Computed values

HSE06 gives Al₂GaIn₃As₆ (P3m1, trigonal) a theoretical band gap of 0.86 eV.
LDA gives ordered Sc₀.₅Al₀.₅N (P-4m2, tetragonal) a theoretical band gap of 1.98 eV.
GW (G0W0@HSE06) predicts that HfLiNO (Pmmn, orthorhombic) has a theoretical band gap of 3.51 eV.
PBEsol predicts that In₂Cd₃O₆ (R3m, rhombohedral) has a theoretical band gap of 0.00 eV.